{"formula": "low quartz (silicon dioxide)", "case": "oxygen-germanium pair (O_i–Ge_Si), q = -1, point group C1", "xc": "HSE06 at r²SCAN's lattice", "bond length O-Si (at the defect) [Å]": 1.785}
{"formula": "Si in place of Al at the 180° domain wall on (21-30) in wurtzite AlN", "case": "an IDB* with a kink every 2½ cells, whose step moves those kinks, charge +1, one defect per 123 Å² of wall", "xc": "r²SCAN+rVV10", "remark": "not checked against measurements; uncorrected for its images' field, which can attract the wall", "binding energy to the wall (positive if they attract) [eV]": 0.097, "size of its energy difference between the two domains [eV]": 0.000}
{"formula": "a single Ru adatom on Si(111), with one Cl on each top Si atom", "xc": "rev-vdW-DF2", "remark": "the same calculation in r2SCAN+rVV10 missed its lab check on metal adatoms; the adatom is metastable, as it's lower once it enters or rearranges the surface; it lies within the top layers, so is no ordinary adatom", "adsorption energy from the free atom (negative if bound) [eV]": -4.832}
{"formula": "α-titanium", "sg": "P6_3/mmc, #194", "case": "germanium substitutional", "xc": "r²SCAN", "remark": "the same calculation in PBEsol missed its lab check", "relaxation volume [Å³]": -5.0, "slope of the formation energy with tensile biaxial strain in the (001) plane [meV/%]": 54, "slope of the formation energy with tensile strain under uniaxial stress along [100] [meV/%]": 17}
{"formula": "amorphous multicomponent oxide with In, Ga and Zn cations in a mole ratio of 1:3:6", "case": "O atom (bonded to 1 In, 1 Ga and 2 Zn; 3.30 Å from the defect) at an O vacancy holding one H (charge -1; as H on metal; the missing O was bonded to 1 Ga and 3 Zn; nearest metals Ga at 1.7 Å, Zn at 2.0 Å, Zn at 2.7 Å, Zn at 3.1 Å and Zn at 3.2 Å)", "xc": "r²SCAN", "remark": "such values missed their lab check; a learned potential made the glass; it may ionize in a larger cell; metals trap two of the electrons, and in HSE06 such forms are almost never as stable as charge +1", "quadrupole coupling C_Q of ¹⁷O [MHz]": -3.08, "field-gradient asymmetry η": 0.42}
{"formula": "glassy InGaZnO4", "case": "O atom (of a hydroxyl; neighbours Zn at 1.96 Å (which has 4 O), Zn at 2.14 Å (5 O), Ga at 2.30 Å (6 O); H at 0.983 Å; 0.98 Å from the defect) at interstitial H (charge +1; as a hydroxyl; nearest metals Ga at 2.5 Å, Zn at 2.5 Å, Zn at 2.7 Å, Ga at 2.8 Å and Ga at 3.0 Å), 1 eV broadening, energies calibrated against the measured ZnO peak", "xc": "r²SCAN with a full core hole", "remark": "such values missed their lab check; a learned potential made the glass; includes a lasting rearrangement of the glass", "onset of the O K-edge absorption (where the cross-section reaches 0.25 Mb) [eV]": 533.65, "centroid of the O K-edge absorption (over 528 to 548 eV) [eV]": 539.47, "peak energy of the O K-edge absorption (the only peak) [eV]": 538.8}
{"formula": "In2PtBa", "sg": "Cmcm, #63", "case": "a < c < b", "xc": "r²SCAN", "lattice constant a [Å]": 4.534, "lattice constant b [Å]": 11.856, "lattice constant c [Å]": 8.067}
{"formula": "Ni (nickel)", "sg": "Fm-3m, #225", "case": "atomic oxygen adsorbed on the (111) surface, stepped (557) surface, unreconstructed, close-packed {100}-faceted steps, 12.0 Å terraces, O adsorbed every 7.3 Å along the step, coordinated to 1 step-edge Ni", "xc": "PBEsol", "height above the unrelaxed step edge [Å]": 1.39, "offset from the unrelaxed step edge towards the lower terrace [Å]": 0.78, "shortest O-Ni distance [Å]": 1.63}